First-principles data

Within HSE06, Zn2Ni3In intermetallic [No. 166] (remark: doubtful: it includes the strain energy of another functional's geometry) is found to have a formation enthalpy of 0.1 eV/atom.